Calculated properties

r2SCAN+rVV10 gives a gain peak (mostly the antisymmetric deformation of CH3 bonded to Si) in the infrared difference spectrum (after less before, reacting groups only, field normal to the surface, 20 cm-1 line width) of the step O-H* + SiMe3(NEt2) → O-SiMe2(NEt2)* + CH4 on low-cristobalite SiO2(101) (single-silanol coverage: 4.9 nm⁻²) (cell area 1.6 nm²) (remark: such values missed their lab check in r2SCAN+rVV10; the product may have lower forms) a harmonic frequency of 1449 cm^-1.

DFT-PBEsol predicts that the band of the antisymmetric N-H stretch of NH2 bonded to Si (one mode per cell) at the reacting site before the step N-HfCl3* + N2H4 → N-HfCl2(NHNH2)* + HCl (earlier: HfCl4 binds at N-H and loses Cl as HCl) on β-Si3N4(0001) surface terminated with 6.0 NH2 and 6.0 NH per nm² (cell area 1.5 nm²) (remark: such values missed their lab check in r2SCAN+rVV10) has a harmonic frequency of 3547 cm^-1.